Calculations on CdMnSe2 in P3m1 with r2SCAN+rVV10 yield an average partial charge on cadmium by Bader partitioning of 0.81 e, an average partial charge on manganese by Bader partitioning of 1.14 e and an average partial charge on selenium by Bader partitioning of -0.97 e.

Calculations on HfTiPd in #123 with r2SCAN yield a Hf 5d projected DOS at the Fermi level (states/eV per Hf atom) of 0.58, a Ti 3d projected DOS at the Fermi level (states/eV per Ti atom) of 0.72 and a Pd 4d projected DOS at the Fermi level (states/eV per Pd atom) of 0.26.

With r2SCAN+rVV10, we obtain for C12H16N2O4Se in #5 a cell volume per atom of 9.5 Å3/atom.

With r2SCAN, we obtain for Sc4Ir2Zn in #166 a spectral position of the reflectivity minimum of 450 nm and a dip reflectance of 38 %.

With r2SCAN, we obtain for Ca5MgNi4 in C2/m a density of electronic states at εF of 0.68 per eV per atom.

With r2SCAN+rVV10, we obtain for KCmSiS4 in #4 a M_tot of 0.00 μB per formula unit.

With r2SCAN+U, we obtain for Np2O2Br5 in #12 a Np 6d projected DOS at the Fermi level (states/eV per Np atom) of 0.023, a Np 5f projected DOS at the Fermi level (states/eV per Np atom) of 0.40, an O 2p projected DOS at the Fermi level (states/eV per O atom) of 0.066 and a Br 4p projected DOS at the Fermi level (states/eV per Br atom) of 0.13.

Calculations on La3Pd7Sb4 in #12 with r2SCAN yield a resistivity–mean free path product along the worst axis of 46.1 ×10⁻¹⁶ Ω m².

With r2SCAN+rVV10, we obtain for KAu3Te2 in #164 a calculated band gap of 0.92 eV.

With r2SCAN, we obtain for ScTiRhPt in #216 a cell volume per atom of 16.2 Å3/atom.

Calculations on Ba3Zn2Ge4 in #12 with r2SCAN yield a shortest Zn–Ge bond length of 2.48 Å, a shortest Ba–Ge bond length of 3.46 Å and a shortest Ba–Zn bond length of 3.48 Å.

With r2SCAN+rVV10, we obtain for SrIn2Cl4 in #12 an electron effective mass of 0.63 m_0.

With r2SCAN+U, we obtain for RbCrSnO4 in #6 an E_above_hull of 4 meV atom⁻¹, a mass density of 4.86 g/cm³ and a formation energy per atom including spin-orbit coupling of -2.068 eV/atom.

With r2SCAN+rVV10, we obtain for NaReH2Cl8 in P-1 an E_above_hull of 10 meV atom⁻¹, an atomization energy per atom of 3.02 eV/atom, a mass density of 3.04 g/cm³ and a formation energy per atom including spin-orbit coupling of -0.996 eV/atom.

Calculations on Y2Zr2GaSb in #107 with r2SCAN yield a net magnetic moment μ of 0.46 Bohr magnetons per atom.

With r2SCAN+U, we obtain for Ca2TaWO6 in #146 an electron effective mass of 1.80 m_0.